Q: What does optB88-vdW//r2SCAN+rVV10 give for the reaction RuCp2 → Ru(C5H5)* + C5H5* (RuCp2 = bis(cyclopentadienyl)ruthenium) on hydroxylated monoclinic HfO2(-111) surface with 2.3 terminal and 2.3 bridging OH groups per nm² (A = 1.31 nm² per cell) (remark: r2SCAN+rVV10 missed its lab check on barriers)?
A: The ETS relative to the separated reactants is 1.11 eV.

Q: What does transition-state theory on rev-vdW-DF2//r2SCAN+rVV10 give for the reaction Ru(acac)2(CO)2 → Ru(acac)(CO)2* + acac* (Ru(acac)2(CO)2 = bis(acetylacetonato)dicarbonylruthenium) on bare (111) face of copper (in-plane cell area 1.48 nm², pressure of the gas 10 Pa) (remark: this method missed its lab check on sticking probabilities; a higher saddle may lie on the way)?
A: The log10 of the rate constant of the reverse reaction in s⁻¹ at 250 °C is 8.6.

Task: estimate the transition-state theory on rev-vdW-DF2//r2SCAN+rVV10 result for Mo(CO)6 adsorbed on a full inhibitor layer of trimethoxy(phenyl)silane (bound by SiPh(OMe)3 → SiC8H11O2* + CH3O*; 1.1 per nm²) on clean TiN (100) facet (A = 1.78 nm² per cell) (remark: not checked against measurements; with estimated vibrations).
Answer: Arrhenius Ea for molecular desorption at 250 °C 0.80 eV, log10 of the first-order rate constant for molecular desorption in s⁻¹ at 150 °C 9.3, log10 of the first-order rate constant for molecular desorption in s⁻¹ at 250 °C 11.2 and log10 of the first-order rate constant for molecular desorption in s⁻¹ at 350 °C 12.4

Task: estimate the RPBE//r2SCAN+rVV10 result for the reaction Hf(MeCp)2Me(OMe) → C14H19HfO* + H* (by C-H scission; Hf(MeCp)2Me(OMe) = methoxo(methyl)bis(methylcyclopentadienyl)hafnium) on bare TiSi2(001) in the C54 phase (A = 1.57 nm² per cell) (remark: r2SCAN+rVV10 missed its lab check on barriers; the saddle may be that of another motion; the slab has a lower form).
Answer: ETS relative to the separated reactants 1.14 eV and highest barrier measured from an on-path minimum 0.76 eV